Computed values

With r2SCAN+rVV10, we obtain for the reaction Ru(EtCp)2 → Ru(EtCp)* + EtCp* (Ru(EtCp)2 = bis(ethylcyclopentadienyl)ruthenium) on fluorine-functionalized amorphous Al₂O₃ at a coverage of 7.2 F/nm² (supercell area of 1.11 nm²) (remark: an unconfirmed saddle; crowded by its periodic images; one patch of a glass that a learned potential made; the saddle may be that of another motion; the slab has a lower form) a dTS(Ru–F) of the bond formed in the reaction of 2.70 Å, a dTS(C–Al) of the bond formed in the reaction of 2.03 Å, a Ru-C interatomic distance at the TS geometry (min. of 5 bonds broken in the reaction) of 3.10 Å, a longest of the 5 scissile Ru–C bond lengths in the TS geometry of 4.72 Å and a TS imaginary frequency (lower bound) of 45 cm-1.